Computed values

VIOF₆ (space group P-1, no. 2)
functional: r2SCAN+D4
calculated band gap: 1.94 eV